{"compound": "Ta_Co defect 0.1 Å beneath the Co/Si-terminated (100) surface of CoSi", "method": "rev-vdW-DF2", "remark": "this method missed its lab check on pure metals", "E_seg (vs. equivalent site 4.3 Å deep, negative when this site is preferred) [eV]": -0.98}
{"compound": "RuAl (ruthenium aluminide)", "space_group": "Pm-3m", "system": "Ru-site Pt at the (110) generalized stacking fault, at the energy maximum along the [001] slip path,", "method": "r2SCAN", "remark": "not checked against measurements; the reference site may not be converged; this method probably overstates the magnetism; the straight path's top, though a path that relaxes sideways is lower", "E_seg at the site nearest the fault plane, negative for binding [eV]": 0.376, "minimum segregation energy among sites near the fault, negative if attractive [eV]": -0.046}